Computed values

Task: estimate the PBE0 result for platinum diselenide (PtSe2) in P-3m1, #164 (remark: it relaxed far from the starting structure).
Answer: energy of formation -0.50 eV per atom